Compound, Functional, Remark, Result
Se-site B in free-standing 2H-WSe₂ single layer, r2SCAN+rVV10, "a lower bound, as the guest's own compounds aren't counted; not checked against measurements", "defect formation energy in the neutral charge state, W-rich limit, α-B reference 2.62 eV; defect formation energy in the neutral charge state, Se-rich limit, α-B reference 3.43 eV"
S substituting for Hf in free-standing monolayer 1T-HfS₂, rev-vdW-DF2, not checked against measurements, formation energy when neutral (from α-S and hcp Hf) 6.29 eV; formation energy of the neutral defect under Hf-rich conditions 8.64 eV; formation energy of the neutral defect under S-rich conditions 1.57 eV
Mo-site Al in free-standing 2H-MoTe₂ single layer, HSE06, not checked against measurements, formation energy of the uncharged defect relative to face-centred cubic aluminum and body-centred cubic molybdenum 2.24 eV
S-site Pb in free-standing 2H-WS₂ single layer, r2SCAN+rVV10, "a lower bound, as the guest's own compounds aren't counted; not checked against measurements", "E_f (q = 0, W-rich, μ_Pb = μ(fcc Pb)) 1.97 eV; E_f (q = 0, S-rich, μ_Pb = μ(fcc Pb)) 3.24 eV"